Computed values

Compound & Space group & Case & Theory & Result \\
\hline
monoclinic MgPt₃N₃F₃ & Pm & under biaxial strain of -1% in the (001) plane & DFT-LDA & N(E) within ~0.2 eV of E_F 0.309 states/eV per atom; elastic strain energy 3.355 meV per atom; mean in-plane stress (negative in compression) -4.121 GPa \\
monoclinic PdNi₇ & P2/m & under biaxial strain of +3% in the (001) plane & DFT-LDA & N(E) within ~0.2 eV of E_F 1.753 states/eV per atom; spin polarisation of the electronic states near the Fermi level -79.77 %; largest local spin magnetic moment μ_spin 0.667 μ_B \\